Simulation summary

| Crystal | Case | Method | Remark | Result |
|---|---|---|---|---|
| clean β-Ga2O3(010) | ordered monolayer of the phosphonic acid C12H27O3P (R-PO(OH)2 → RPO3H* + H*, R = dodecyl, H* on a surface anion) | rev-vdW-DF2 | this kind of calculation missed its lab check; at one density or more, protons moved, so the layer isn't quite the equation's product; at one density or more, includes a rearrangement of the surface | SAM packing density with the lowest energy per adsorbate (1.46 vs 2.91 vs 4.37) 1.46 molecules/nm² |
| clean monoclinic HfO2(-111) | ordered monolayer of the phosphonic acid C6H2F5O3P (R-PO(OH)2 → RPO3H* + H*, R = pentafluorophenyl, H* on a surface anion) | rev-vdW-DF2 | this kind of calculation missed its lab check; at one density or more, protons moved, so the layer isn't quite the equation's product | surface coverage giving the lowest energy per molecule, out of 2.29 and 3.44 2.29 molecules/nm² |
| bare (110)-oriented tungsten surface | ordered monolayer of the thiol C6HF5S (R-SH → RS* + ½ H2, R = pentafluorophenyl) | BEEF-vdW on rev-vdW-DF2 geometries | this kind of calculation missed its lab check; at one density or more, a packing with broken molecules is lower, so the layer may not last | SAM packing density with the lowest energy per adsorbate (2.83 vs 3.54 vs 4.04) 3.54 molecules/nm² |
| bare (111)-oriented iridium surface | ordered monolayer of the carboxylic acid C7HF5O2 (R-COOH → RCOO* + ½ H2, R = pentafluorophenyl) | rev-vdW-DF2 | this kind of calculation missed its lab check | SAM packing density with the lowest energy per adsorbate (2.62 vs 3.14 vs 3.93) 3.93 molecules/nm² |
| bare (111)-oriented nickel surface | ordered monolayer of C6H6O (R-OH → RO* + ½ H2, R = phenyl) | optB88-vdW on rev-vdW-DF2 geometries | this kind of calculation missed its lab check; at one density or more, a ring has leant over, and binds through its carbons | SAM packing density with the lowest energy per adsorbate (3.21 vs 3.85 vs 4.81) 3.85 molecules/nm² |
| diamond(111) with each outermost C atom bearing one H | ordered monolayer of the alkene C10H20 (C-H* + R-CH=CH2 → C-CH2CH2R*, R = octyl) | rev-vdW-DF2 | this kind of calculation missed its lab check | SAM packing density with the lowest energy per adsorbate (3.65 vs 4.56 vs 5.21) 4.56 molecules/nm² |
| clean RuAl(110) surface | ordered monolayer of the amine C8H19N (R-NH2 → RNH2*, R = octyl) | optB88-vdW on rev-vdW-DF2 geometries | this kind of calculation missed its lab check; r2SCAN+rVV10's magnetism here may be an artefact | SAM packing density with the lowest energy per adsorbate (3.19 vs 3.99 vs 5.32) 3.19 molecules/nm² |
| bare (111)-oriented palladium surface | ordered monolayer of the thiol C10H5F17S (R-SH → RS* + ½ H2, R = 1H,1H,2H,2H-perfluorodecyl) | optB88-vdW on rev-vdW-DF2 geometries | this kind of calculation missed its lab check; r2SCAN+rVV10's magnetism here may be an artefact | SAM packing density with the lowest energy per adsorbate (2.54 vs 3.05 vs 3.81) 2.54 molecules/nm² |